Calculations on the point defect V_Ge⁰ (site 2 of 2) in CGe2Si3 (No. 156) (vs. pure elements, 24 atoms/cell) with SevenNet-l3i5 (machine-learned potential) yield an E_f of 0.92 eV. With MACE-MPA-0 (machine-learned potential), we obtain for the point defect B_Fe⁰ in Fe2B (iron hemiboride) (No. 140) (Fe-rich limit, 24-atom supercell) an E_f of 2.54 eV. With SevenNet-0+D3(BJ) (machine-learned potential), we obtain for the point defect V_Mo⁰ in molybdenite (molybdenum(IV) sulfide) (No. 194) (S-rich limit, 24-atom supercell) an E_f of 2.80 eV. Calculations on the point defect V_C⁰ in CGe7 (No. 215) (C-rich limit, 32-atom supercell) with PBE+D3(BJ) (remark: doubtful: it includes the strain energy of another functional's geometry) yield an E_f of -0.63 eV. With PBE, we obtain for the point defect V_Cd⁰ (site 2 of 2) in CdS3Zn2 (No. 146) (vs. pure elements, 24 atoms/cell) an E_f of 3.78 eV. With r2SCAN+D4, we obtain for the point defect V_Sb⁰ (next to 3 Ga and 1 In) in AlGaInSb3 (No. 156) (vs. pure elements, 24 atoms/cell) (remark: doubtful: it includes the strain energy of another functional's geometry) an E_f of 2.90 eV. Calculations on the point defect V_O⁰ (next to 1 Ir and 2 Ti) in IrO4Ti (No. 113) (vs. pure elements, 24 atoms/cell) with r2SCAN yield an E_f of 3.53 eV. Calculations on the point defect V_H⁰ in HLuS (No. 129) (vs. pure elements, 24 atoms/cell) with PET-OMat-S+D3(BJ) (machine-learned potential) yield an E_f of 1.35 eV. With PET-OMat-S (machine-learned potential), we obtain for a neutral N vacancy (next to 3 Hf and 3 Zr) in HfZrN2 (P-3m1) (32-atom cell, from the pure elements) an E_f of 3.46 eV. With MACE-MPA-0 (machine-learned potential), we obtain for the point defect Co_Si⁰ (next to 4 Ni) in CoNi3Si8 (No. 47) (vs. pure elements, 24 atoms/cell) an E_f of -0.26 eV. With PBE, we obtain for the point defect V_C⁰ in antiperovskite CInLa3 (vs. pure elements, 40 atoms/cell) (remark: doubtful: it includes the strain energy of another functional's geometry) an E_f of 0.07 eV. Calculations on the point defect As_In⁰ (site 4 of 4) in As2In7P5 (No. 8) (vs. pure elements, 28 atoms/cell) with RPBE (remark: doubtful: it includes the strain energy of another functional's geometry) yield an E_f of 1.78 eV. Calculations on the point defect V_O⁰ (6-fold site) in BaO6PbZr2 (No. 25) (vs. pure elements, 30 atoms/cell) with PBEsol yield an E_f of 6.38 eV. Calculations on the point defect V_In⁰ (next to 3 As and 1 Sb) in As2In4PSb (No. 156) (vs. pure elements, 32 atoms/cell) with SevenNet-0 (machine-learned potential) yield an E_f of 1.48 eV. Calculations on the point defect V_Se⁰ in BiSbSeTe2 (No. 2) (vs. pure elements, 30 atoms/cell) with MACE-MPA-0+D3(BJ) (machine-learned potential) yield an E_f of 1.91 eV. Calculations on the point defect Al_Cu⁰ (site 2 of 3) in Al6Cu3Pt (No. 156) (vs. pure elements, 30 atoms/cell) with r2SCAN yield an E_f of 1.50 eV. Calculations on the point defect V_Zn⁰ (site 2 of 3) in AlInO6Zn3 (No. 160) (vs. pure elements, 33 atoms/cell) with PBEsol+D3(BJ) (remark: doubtful: it includes the strain energy of another functional's geometry) yield an E_f of 6.44 eV. With PBE, we obtain for the point defect V_As⁰ (site 1 of 2) in AsIn2P (No. 160) (vs. pure elements, 32 atoms/cell) an E_f of 2.24 eV. Calculations on the point defect Mg_I⁰ in a sheet of MgI2 (magnesium diiodide) (I-rich limit, 36-atom supercell) with PET-OMat-S (machine-learned potential) yield an E_f of 7.11 eV. Calculations on a neutral Sn-on-Pb antisite in SnPb2SiGe4 (Amm2) (32-atom cell, from the pure elements) with MACE-MPA-0 (machine-learned potential) yield an E_f of -0.47 eV. Calculations on the point defect V_Sc⁰ in InN3ScY (No. 44) (vs. pure elements, 30 atoms/cell) with PBEsol (remark: doubtful) yield an E_f of 8.91 eV. With r2SCAN, we obtain for the point defect V_Ga⁰ (next to 1 As and 3 Bi) in AsBiGa2 (No. 160) (vs. pure elements, 28 atoms/cell) (remark: doubtful: it includes the strain energy of another functional's geometry) an E_f of 0.52 eV. With SevenNet-0 (machine-learned potential), we obtain for the point defect Sn_S⁰ in MgSSe2Sn2 (No. 164) (vs. pure elements, 24 atoms/cell) an E_f of 1.31 eV. Calculations on the point defect As_P⁰ in Al4As2PSb (No. 111) (vs. pure elements, 64 atoms/cell) with PBEsol (remark: doubtful: it includes the strain energy of another functional's geometry) yield an E_f of 0.17 eV.